crystal & symmetry & system & functional & moles of H atoms taken up per mole of host formula units \\
\hline
Ho3Mg3RhGa2 & P-62m & element: H & the filling of voids (a learned potential's choice of filling) & 3 \\